First-principles data

Calculations on molybdenum thermal ALD on the Mo(110) surface by alternating Mo(CH2CHCH2)4 and H2O pulses (doses: 10 Pa for 2 s then 100 Pa for 10 s, with 5 s purges) with a mean-field microkinetic model on optB88-vdW//rev-vdW-DF2 (worse than guessing on published processes) (remark: this model missed its lab check; the precursor already loosens a ligand as it lands; the model has no sink for the precursor's carbon, so any that stays limits growth; saturation is unsure, as dense layers rebuild the surface; self-limited growth, with solid MoC favoured) yield a net Mo deposition per ALD cycle at 400 °C of 0.44 atoms/nm².